Q: What does r2SCAN meta-GGA give for In3 Ir1 in P4₂/mnm?
A: The mean net atomic charge of Ir from Bader analysis is -1.22 e and the mean net atomic charge of In from Bader analysis is 0.41 e.

Task: estimate the r2SCAN meta-GGA result for La2MgRhO6 in P21/c.
Answer: mean net atomic charge of La from Bader analysis 2.15 e, mean net atomic charge of Mg from Bader analysis 1.76 e, mean net atomic charge of Rh from Bader analysis 1.59 e and mean net atomic charge of O from Bader analysis -1.27 e